First-principles data

compound; space group; system; method; remark; result
α-cristobalite SiO₂(101) with OSiMe3 and OH coverages of 2.4 and 2.4 nm⁻²; -; "O atom (in O3; bonded to O, and to C of the surface; accepting an H bond from O) of reacted O3 (turned into CH3O3 (with CH3 from the slab, on Si)), adsorption density 0.61 nm⁻²"; r2SCAN on r2SCAN+rVV10 geometries; "one of several forms of this termination; other products may be lower; less sure, as electrons probably drifted into a level that the hole pulls down"; "final-state Bader charge of O, including the core-hole charge -0.32 e; gain in QTAIM electron population of the adsorbate due to the core hole (exaggerates the charge transfer) 0.36"
diffusion of the Al vacancy along the Σ3 (112)[1-10] symmetric tilt grain boundary in CsCl-type NiAl; -; -; PBEsol; not checked against measurements; segregation energy of the defect from the NiAl lattice interior (negative = trapped at the boundary) -0.37 eV
ZrO₂(-111) (monoclinic, clean surface); -; ordered monolayer of the thiol C12H10S (R-SH → RS* + H*, R = biphenyl-4-yl, H* on a surface anion), packing density 4.51 molecules/nm², 2 per supercell; rev-vdW-DF2; "this kind of calculation missed its lab check; such changes were mostly too negative; protons moved, so the layer isn't quite the equation's product"; ΔΦ (vacuum level shift, no band bending) -1.03 eV
ordered Hf₀.₅Zr₀.₅O₂; P2₁, #4; Zn dopant on a Hf site, ordered compound, μ_i set to the pure elements; HSE06; "a hybrid suits this metal reservoir poorly; not checked against measurements"; "formation energy (E_F = E_g/2) 7.21 eV; thermodynamically stable charge state at E_F = E_VBM + E_g/2 -2 e; defect formation energy of the 0 charge state for E_F at the valence band edge 10.14 eV; defect formation energy of the -2 charge state for E_F at the valence band edge 12.95 eV"
amorphous ternary In-Zn-O oxide, In:Zn = 5:1 by atom count; -; -; TASK; "a learned potential made the glass; not checked against measurements"; mean conduction-band effective mass 0.243 m_0
gas-phase reaction Al(CH3CH(CH3)O)Cl2 → AlHCl2 + CH3C(CH3)O; -; -; CCSD(T)//PBE0-D3(BJ); not checked against measurements; molar reaction enthalpy at 298 K 180.9 kJ mol⁻¹
the reaction Rh(EtCp)(cod)(g) + 81/4 O2(g) → Rh(s) + 15 CO2(g) + 21/2 H2O(g); -; cod: 1,5-cyclooctadiene; optB88-vdW//rev-vdW-DF2; this method missed its lab check, putting depositions too far uphill; "ΔE_rxn (electronic) -83.50 eV; free energy change of the reaction at 200 °C, 1 bar of each gas -85.81 eV; free energy change of the reaction at 300 °C, 1 bar of each gas -86.39 eV; free energy change of the reaction at 400 °C, 1 bar of each gas -86.97 eV"
t-HfO₂ (110) slab in vacuum (P42/nmc, 7 cation layers); -; hkl relative to a 3.6 Å × 3.6 Å × 5.2 Å cell, unpassivated, symmetry enforced; r2SCAN+rVV10; "this method missed its lab check; keeps its phase only while its symmetry is held"; "surface relaxation of the metal-layer spacing d_1,2 compared with the bulk crystal (first layer outermost, mean of both surfaces) 2.6 %; surface relaxation of the metal-layer spacing d_2,3 compared with the bulk crystal (first layer outermost, mean of both surfaces) 1.3 %; surface relaxation of the metal-layer spacing d_3,4 compared with the bulk crystal (first layer outermost, mean of both surfaces) 0.6 %"
bare β-Si3N4(0001); -; "N atom (in C9H24HfN3; bonded to 2 C and Hf, and to Si of the surface; N-C 1.45 to 1.49 Å, N-Hf 2.28 Å, N-surface Si 1.81 Å) of the adsorbed product of the step Hf(NEtMe)4 → Hf(NEtMe)3* + NEtMe*, coverage 0.67 per nm²"; r2SCAN+rVV10; "the surface is metastable, as it has a lower form; the product may have lower forms"; perpendicular height above the outermost heavy atom of the adsorbate-free substrate 1.3 Å
amorphous 1:3:2 indium-gallium-zinc oxide; -; "Ga atom (bonded to 4 O; 3.26 Å from the defect) at an O vacancy holding one H (charge +1; as H on metal; the missing O was bonded to 2 In and 1 Ga; nearest metals Ga at 1.8 Å, In at 2.1 Å, In at 2.2 Å, Ga at 3.1 Å and Ga at 3.2 Å)"; r²SCAN; "not checked against measurements; a learned potential made the glass; without the cell's charged background, about 0.2 eV higher per unit of positive charge; with the core hole its sign may differ"; "Ga 1s binding energy shift in the initial-state approximation, relative to the Ga mean in the pristine film 0.18 eV; initial-state gallium 1s core-electron binding energy minus that of the same atom without the defect 0.26 eV"
GaN; -; Na dopant on a Ga site; HSE06; -; "zero-phonon line for electron capture in charge state -1 2.04 eV; structural relaxation energy after a defect of charge -1 captures an electron 0.47 eV; average phonon energy for electron capture in charge state -1 58 meV; Huang–Rhys factor (lower bound) for electron capture in the -1 charge state 8.1; configuration-coordinate crossing-point barrier for electron capture by the -1 charge state 1.30 eV; PL peak position for radiative electron capture by the -1 charge state 1.57 eV"
electron-attachment-induced fragmentation of vapor-phase GeBrI₂ into GeBrI⁻ and neutral I; -; -; PBE0-D3(BJ)//ωB97X-D3(BJ); not checked against measurements; thermochemical threshold at 0 K -0.65 eV
gas-phase ion-pair formation e⁻ + SnCl(OMe) → Sn(OMe)⁺ + Cl⁻ + e⁻; -; -; r2SCAN-D4//ωB97X-D3(BJ); not checked against measurements; thermochemical threshold at 0 K 7.12 eV
OH-terminated amorphous InGaZnO₄ (6.9 OH nm⁻²); -; "surface Ga atom (bonded to 4 O, and to Cl of the adsorbate; 1.0 Å below the adsorbate-free surface's top heavy atom) beside the adsorbed product of the step O-H* + TiCl4 → O-TiCl3* + HCl, adsorption density 0.86 nm⁻²"; r2SCAN on r2SCAN+rVV10 geometries; "one small patch, and a learned potential made the glass; the surface is metastable, as it has a lower form; the product may have lower forms"; "Bader charge on Ga in the ground state 1.89 e; final-state Bader charge of Ga, including the core-hole charge 2.26 e"
amorphous Al2O3 with 7.2 F per nm²; -; reaction Al* + 3 F* + 2 PMe3(g) → Al vacancy + AlF3(PMe3)2(g) at a top Al atom (originally bonded to 2 O and 2 F), 1.11 nm² cell; rev-vdW-DF2//r2SCAN+rVV10; "not checked against measurements; one patch of a glass that a learned potential made; the surface is metastable, as it has a lower form"; net reaction energy per atom removed 0.70 eV
dissociation of BHN(C(CH₃)(NCH₃))(CH₃)* into Me-amd* and BH* on Ru(10-15); -; Me-amd: N,N'-dimethylacetamidinate; harmonic transition-state theory on r2SCAN+rVV10//rev-vdW-DF2; "the same calculation in rev-vdW-DF2 missed its lab check on barriers; a bond is so stretched that an adsorbate may be little more than its pieces; the barrier may be far too high, as the path may not begin at the reactant's lowest pose"; "lg(k_fwd/s⁻¹) at 200 °C 5.5; lg(k_fwd/s⁻¹) at 300 °C 6.8; lg(k_fwd/s⁻¹) at 400 °C 7.7"